one adsorbed Bi atom on an W(100) substrate by r²SCAN+rVV10 (remark: the slab's magnetism may be an artefact) => distance to the nearest W atom (at the easiest hop's saddle) 2.81 Å, height above the clean surface's outermost atom (at the easiest hop's saddle) 2.25 Å, Bader charge (at the easiest hop's saddle) -0.31 e, magnitude of its Hirshfeld spin moment (at the easiest hop's saddle) 0.01 μB
added carbon atom in amorphous Ti42C17N41, in one cell, at the highest saddle of the easiest endless path, with nearby atoms N 2.03, Ti 2.05, Ti 2.08, Ti 2.10, Ti 2.21, N 2.27, Ti 2.30 Å away, without zero-point energy by PBEsol on rescaled r²SCAN geometries (remark: not checked against measurements; the glass itself settled at a site, which makes this unsure; a most stable site has a host atom moved to another place, and a lower one may have been missed; an unconverged hop may be higher; exchange with the host's own atoms wasn't searched, and may be easier; for H in metallic glasses such barriers are mostly above the measured ones; a learned potential made the glass) => activation energy of diffusion 3.56 eV
a-Si2N2O slab carrying 1.7 NH2, 3.4 OH and 3.4 NH per nm² of surface, etch step (*N)(*O)2Si(NH2) + HF(g) + NH3(g) → (*O)2SiF(NH2) + *NH + NH3(g) (HF breaking the Si-N back bond, with NH3 as the proton's relay), at the Si that starts bonded to O at 1.63, O at 1.64, N at 1.71 and N at 1.72 Å, whose 1.72 Å bond breaks, 1.18 nm² cell by rev-vdW-DF2//r²SCAN+rVV10 (remark: not checked against measurements; its edge-sharing tetrahedra may be unusually reactive; one patch of a glass that a learned potential made; one site of one small amorphous model; the surface is metastable, as it has a lower form) => reaction energy (from the separated reactants to the separated products) -0.45 eV, reaction energy (from the separated reactants to the adsorbed products, before desorption) -1.20 eV, desorption energy of the gaseous product 0.74 eV
adsorbate-free CoSi2(111) cut to expose an intact Si-Co-Si sandwich layer, surface Co atom (bonded to 7 Si, and to I of the adsorbate; 0.5 Å below the adsorbate-free surface's top heavy atom; one of 2 alike) beside intact adsorbed HfI4, coverage 0.91 per nm² by r²SCAN ΔSCF on r²SCAN+rVV10 geometries (remark: its lab check passed, but had no case like this; its calibration, in a metal, may not carry over; at best metastable, as a reacted form is lower) => core-level Co 2p3/2 binding energy (from the Fermi level, calibrated to one measured line) 778.30 eV